First-principles data

single gas-phase pair of neutral Ru and Re atoms, lowest electronic state found, relative to the separate atoms by scalar-relativistic LDA (remark: not checked against measurements) -> interaction potential at an internuclear distance of 0.35 Å 10914.4 eV, interaction potential at an internuclear distance of 0.4 Å 7468.9 eV, interaction potential at an internuclear distance of 0.45 Å 5184.8 eV, interaction potential at an internuclear distance of 0.5 Å 3652.9 eV, interaction potential at an internuclear distance of 0.6 Å 1954.2 eV, interaction potential at an internuclear distance of 0.7 Å 1114.2 eV
an isolated pair of neutral As and Sb atoms, lowest electronic state found, relative to the separate atoms by scalar-relativistic r2SCAN (remark: not checked against measurements) -> interaction potential at an internuclear distance of 1.3 Å 50.41 eV, interaction potential at an internuclear distance of 1.4 Å 32.41 eV, interaction potential at an internuclear distance of 1.5 Å 20.18 eV, interaction potential at an internuclear distance of 1.6 Å 11.80 eV, interaction potential at an internuclear distance of 1.8 Å 2.249 eV, interaction potential at an internuclear distance of 2 Å -1.804 eV
an isolated pair of neutral Ca and Zn atoms, lowest electronic state found, relative to the separate atoms by scalar-relativistic PBE0 (remark: not checked against measurements) -> interaction potential at an internuclear distance of 3 Å 0.086 eV, interaction potential at an internuclear distance of 3.25 Å -0.046 eV
an isolated pair of neutral O and Co atoms, lowest electronic state found, relative to the separate atoms by scalar-relativistic LDA (remark: not checked against measurements) -> interaction potential at an internuclear distance of 0.125 Å 10440.6 eV, interaction potential at an internuclear distance of 0.15 Å 7550.4 eV, interaction potential at an internuclear distance of 0.2 Å 4278.5 eV, interaction potential at an internuclear distance of 0.25 Å 2641.4 eV, interaction potential at an internuclear distance of 0.3 Å 1750.7 eV, interaction potential at an internuclear distance of 0.35 Å 1219.1 eV
an isolated pair of neutral B and F atoms, lowest electronic state found, relative to the separate atoms by scalar-relativistic PBE0 (remark: not checked against measurements) -> interaction potential at an internuclear distance of 0.05 Å 9367.2 eV, interaction potential at an internuclear distance of 0.07 Å 6008.1 eV, interaction potential at an internuclear distance of 0.1 Å 3614.7 eV, interaction potential at an internuclear distance of 0.125 Å 2553.0 eV, interaction potential at an internuclear distance of 0.15 Å 1877.4 eV, interaction potential at an internuclear distance of 0.2 Å 1101.8 eV
single gas-phase pair of neutral P and Co atoms, lowest electronic state found, relative to the separate atoms by scalar-relativistic CCSD(T) (remark: not checked against measurements) -> interaction potential at an internuclear distance of 2 Å -1.673 eV
single gas-phase pair of neutral N and Hg atoms, lowest electronic state found, relative to the separate atoms by scalar-relativistic PBE0 (remark: not checked against measurements) -> interaction potential at an internuclear distance of 0.2 Å 8790.9 eV, interaction potential at an internuclear distance of 0.25 Å 5449.7 eV, interaction potential at an internuclear distance of 0.3 Å 3551.8 eV, interaction potential at an internuclear distance of 0.35 Å 2389.2 eV, interaction potential at an internuclear distance of 0.4 Å 1666.9 eV, interaction potential at an internuclear distance of 0.45 Å 1200.2 eV
an isolated pair of neutral He and Nb atoms, lowest electronic state found, relative to the separate atoms by scalar-relativistic CCSD(T) (remark: not checked against measurements) -> interaction potential at an internuclear distance of 2.2 Å 0.095 eV
single gas-phase pair of neutral Ne and Lu atoms, lowest electronic state found, relative to the separate atoms by scalar-relativistic PBE0 (remark: not checked against measurements) -> interaction potential at an internuclear distance of 2 Å 1.257 eV, interaction potential at an internuclear distance of 2.2 Å 0.711 eV, interaction potential at an internuclear distance of 2.4 Å 0.421 eV, interaction potential at an internuclear distance of 2.6 Å 0.255 eV, interaction potential at an internuclear distance of 2.8 Å 0.155 eV, interaction potential at an internuclear distance of 3 Å 0.091 eV
single gas-phase pair of neutral Mg and Cu atoms, lowest electronic state found, relative to the separate atoms by scalar-relativistic Hartree-Fock (remark: not checked against measurements) -> interaction potential at an internuclear distance of 1 Å 54.84 eV, interaction potential at an internuclear distance of 1.1 Å 34.75 eV, interaction potential at an internuclear distance of 1.2 Å 22.65 eV, interaction potential at an internuclear distance of 1.3 Å 15.22 eV, interaction potential at an internuclear distance of 1.4 Å 10.49 eV, interaction potential at an internuclear distance of 1.5 Å 7.355 eV
single gas-phase pair of neutral Si and Pt atoms, lowest electronic state found, relative to the separate atoms by scalar-relativistic ωB97M-V (remark: not checked against measurements; lacks spin-orbit coupling, which matters here) -> interaction potential at an internuclear distance of 0.9 Å 194.8 eV, interaction potential at an internuclear distance of 1 Å 120.4 eV, interaction potential at an internuclear distance of 1.1 Å 73.70 eV, interaction potential at an internuclear distance of 1.2 Å 44.40 eV, interaction potential at an internuclear distance of 1.3 Å 25.61 eV, interaction potential at an internuclear distance of 1.4 Å 13.66 eV
single gas-phase pair of neutral B and Ni atoms, lowest electronic state found, relative to the separate atoms by scalar-relativistic Hartree-Fock (remark: not checked against measurements) -> interaction potential at an internuclear distance of 0.8 Å 50.76 eV, interaction potential at an internuclear distance of 0.9 Å 29.83 eV, interaction potential at an internuclear distance of 1 Å 18.43 eV, interaction potential at an internuclear distance of 1.1 Å 11.98 eV, interaction potential at an internuclear distance of 1.2 Å 8.186 eV, interaction potential at an internuclear distance of 1.3 Å 5.711 eV
single gas-phase pair of neutral He and Ba atoms, lowest electronic state found, relative to the separate atoms by scalar-relativistic CCSD(T) (remark: not checked against measurements) -> interaction potential at an internuclear distance of 0.35 Å 673.8 eV, interaction potential at an internuclear distance of 0.4 Å 490.1 eV, interaction potential at an internuclear distance of 0.45 Å 368.5 eV, interaction potential at an internuclear distance of 0.5 Å 283.4 eV, interaction potential at an internuclear distance of 0.6 Å 173.6 eV, interaction potential at an internuclear distance of 0.7 Å 109.1 eV
single gas-phase pair of neutral Kr and Au atoms, lowest electronic state found, relative to the separate atoms by scalar-relativistic PBE0 (remark: not checked against measurements) -> interaction potential at an internuclear distance of 0.35 Å 9694.0 eV, interaction potential at an internuclear distance of 0.4 Å 6687.3 eV, interaction potential at an internuclear distance of 0.45 Å 4714.1 eV, interaction potential at an internuclear distance of 0.5 Å 3350.9 eV, interaction potential at an internuclear distance of 0.6 Å 1787.5 eV, interaction potential at an internuclear distance of 0.7 Å 1034.9 eV
single gas-phase pair of neutral O and La atoms, lowest electronic state found, relative to the separate atoms by scalar-relativistic r2SCAN (remark: not checked against measurements) -> interaction potential at an internuclear distance of 0.2 Å 8122.8 eV, interaction potential at an internuclear distance of 0.25 Å 4988.8 eV, interaction potential at an internuclear distance of 0.3 Å 3292.6 eV, interaction potential at an internuclear distance of 0.4 Å 1627.6 eV, interaction potential at an internuclear distance of 0.45 Å 1173.0 eV, interaction potential at an internuclear distance of 0.5 Å 859.8 eV
single gas-phase pair of neutral Be and Xe atoms, lowest electronic state found, relative to the separate atoms by scalar-relativistic r2SCAN (remark: not checked against measurements) -> interaction potential at an internuclear distance of 2.6 Å 0.607 eV, interaction potential at an internuclear distance of 2.8 Å 0.373 eV, interaction potential at an internuclear distance of 3 Å 0.225 eV, interaction potential at an internuclear distance of 3.25 Å 0.113 eV, interaction potential at an internuclear distance of 3.5 Å 0.052 eV, interaction potential at an internuclear distance of 3.75 Å 0.020 eV
single gas-phase pair of neutral Te and Hf atoms, lowest electronic state found, relative to the separate atoms by scalar-relativistic PBE0 (remark: not checked against measurements; lacks spin-orbit coupling, which matters here) -> interaction potential at an internuclear distance of 1.1 Å 189.3 eV, interaction potential at an internuclear distance of 1.2 Å 125.4 eV, interaction potential at an internuclear distance of 1.3 Å 83.13 eV, interaction potential at an internuclear distance of 1.4 Å 55.53 eV, interaction potential at an internuclear distance of 1.5 Å 37.31 eV, interaction potential at an internuclear distance of 1.6 Å 24.31 eV
an isolated pair of neutral Na and Mg atoms, lowest electronic state found, relative to the separate atoms by scalar-relativistic r2SCAN (remark: not checked against measurements) -> interaction potential at an internuclear distance of 0.8 Å 94.42 eV, interaction potential at an internuclear distance of 0.9 Å 57.58 eV, interaction potential at an internuclear distance of 1 Å 36.17 eV, interaction potential at an internuclear distance of 1.1 Å 23.62 eV, interaction potential at an internuclear distance of 1.2 Å 16.12 eV, interaction potential at an internuclear distance of 1.3 Å 11.51 eV
single gas-phase pair of neutral Br and Nb atoms, lowest electronic state found, relative to the separate atoms by scalar-relativistic PBE0 (remark: not checked against measurements) -> interaction potential at an internuclear distance of 2.2 Å -3.468 eV
single gas-phase pair of neutral B and P atoms, lowest electronic state found, relative to the separate atoms by scalar-relativistic ωB97M-V (remark: not checked against measurements) -> interaction potential at an internuclear distance of 0.07 Å 9753.7 eV, interaction potential at an internuclear distance of 0.1 Å 5798.4 eV, interaction potential at an internuclear distance of 0.125 Å 4078.5 eV, interaction potential at an internuclear distance of 0.15 Å 3018.4 eV, interaction potential at an internuclear distance of 0.2 Å 1838.1 eV, interaction potential at an internuclear distance of 0.25 Å 1217.9 eV
single gas-phase pair of neutral S and Bi atoms, lowest electronic state found, relative to the separate atoms by scalar-relativistic r2SCAN (remark: not checked against measurements; lacks spin-orbit coupling, which matters here) -> interaction potential at an internuclear distance of 1.6 Å 11.59 eV, interaction potential at an internuclear distance of 1.8 Å 2.161 eV, interaction potential at an internuclear distance of 2 Å -1.828 eV, interaction potential at an internuclear distance of 2.2 Å -3.137 eV
an isolated pair of neutral Ca and As atoms, lowest electronic state found, relative to the separate atoms by scalar-relativistic MP2 (remark: not checked against measurements) -> interaction potential at an internuclear distance of 1.8 Å 4.739 eV, interaction potential at an internuclear distance of 2 Å 1.807 eV, interaction potential at an internuclear distance of 2.2 Å 0.408 eV
single gas-phase pair of neutral As and Cs atoms, lowest electronic state found, relative to the separate atoms by scalar-relativistic MP2 (remark: not checked against measurements) -> interaction potential at an internuclear distance of 0.7 Å 885.2 eV, interaction potential at an internuclear distance of 0.8 Å 537.4 eV, interaction potential at an internuclear distance of 0.9 Å 334.8 eV, interaction potential at an internuclear distance of 1 Å 217.3 eV, interaction potential at an internuclear distance of 1.1 Å 145.7 eV, interaction potential at an internuclear distance of 1.2 Å 99.52 eV
single gas-phase pair of neutral Ni and Mo atoms, lowest electronic state found, relative to the separate atoms by scalar-relativistic Hartree-Fock (remark: not checked against measurements) -> interaction potential at an internuclear distance of 2 Å 3.568 eV, interaction potential at an internuclear distance of 2.2 Å 1.846 eV
an isolated pair of neutral Kr and Pd atoms, lowest electronic state found, relative to the separate atoms by scalar-relativistic LDA (remark: not checked against measurements) -> interaction potential at an internuclear distance of 0.7 Å 804.4 eV, interaction potential at an internuclear distance of 0.8 Å 495.0 eV, interaction potential at an internuclear distance of 0.9 Å 302.5 eV, interaction potential at an internuclear distance of 1 Å 184.8 eV, interaction potential at an internuclear distance of 1.1 Å 114.4 eV, interaction potential at an internuclear distance of 1.2 Å 71.85 eV
an isolated pair of neutral C and Ne atoms, lowest electronic state found, relative to the separate atoms by scalar-relativistic PBE0 (remark: not checked against measurements) -> interaction potential at an internuclear distance of 2.2 Å 0.083 eV, interaction potential at an internuclear distance of 2.4 Å 0.026 eV
single gas-phase pair of neutral Ne and Xe atoms, lowest electronic state found, relative to the separate atoms by scalar-relativistic MP2 (remark: the same calculation in r2SCAN missed its lab check on noble gases' repulsion below 80 eV) -> interaction potential at an internuclear distance of 0.2 Å 9632.2 eV, interaction potential at an internuclear distance of 0.25 Å 5938.8 eV, interaction potential at an internuclear distance of 0.3 Å 3944.2 eV, interaction potential at an internuclear distance of 0.35 Å 2756.7 eV, interaction potential at an internuclear distance of 0.4 Å 1967.2 eV, interaction potential at an internuclear distance of 0.5 Å 1052.8 eV
single gas-phase pair of neutral Li and Pt atoms, lowest electronic state found, relative to the separate atoms by scalar-relativistic r2SCAN (remark: not checked against measurements; lacks spin-orbit coupling, which matters here) -> interaction potential at an internuclear distance of 0.7 Å 123.7 eV, interaction potential at an internuclear distance of 0.8 Å 73.91 eV, interaction potential at an internuclear distance of 0.9 Å 44.48 eV, interaction potential at an internuclear distance of 1 Å 26.76 eV, interaction potential at an internuclear distance of 1.1 Å 16.00 eV, interaction potential at an internuclear distance of 1.2 Å 9.420 eV
single gas-phase pair of neutral Se and Ta atoms, lowest electronic state found, relative to the separate atoms by scalar-relativistic PBE0 (remark: not checked against measurements) -> interaction potential at an internuclear distance of 0.35 Å 8517.0 eV, interaction potential at an internuclear distance of 0.4 Å 5787.8 eV, interaction potential at an internuclear distance of 0.45 Å 4071.8 eV, interaction potential at an internuclear distance of 0.5 Å 2928.4 eV, interaction potential at an internuclear distance of 0.6 Å 1537.7 eV, interaction potential at an internuclear distance of 0.7 Å 848.2 eV
single gas-phase pair of neutral V and Cr atoms, lowest electronic state found, relative to the separate atoms by scalar-relativistic MP2 (remark: not checked against measurements; far from CCSD(T), as second order isn't enough) -> interaction potential at an internuclear distance of 1 Å 42.67 eV, interaction potential at an internuclear distance of 1.1 Å 18.76 eV, interaction potential at an internuclear distance of 1.2 Å 3.584 eV, interaction potential at an internuclear distance of 1.8 Å 0.746 eV
single gas-phase pair of neutral H and Nb atoms, lowest electronic state found, relative to the separate atoms by scalar-relativistic MP2 (remark: not checked against measurements) -> interaction potential at an internuclear distance of 0.25 Å 542.1 eV, interaction potential at an internuclear distance of 0.3 Å 375.5 eV, interaction potential at an internuclear distance of 0.35 Å 271.5 eV, interaction potential at an internuclear distance of 0.4 Å 200.3 eV, interaction potential at an internuclear distance of 0.45 Å 149.0 eV, interaction potential at an internuclear distance of 0.5 Å 111.5 eV
single gas-phase pair of neutral Fe and Re atoms, lowest electronic state found, relative to the separate atoms by scalar-relativistic LDA (remark: not checked against measurements; lacks spin-orbit coupling, which matters here) -> interaction potential at an internuclear distance of 1.6 Å -1.243 eV, interaction potential at an internuclear distance of 1.8 Å -3.705 eV, interaction potential at an internuclear distance of 2 Å -3.597 eV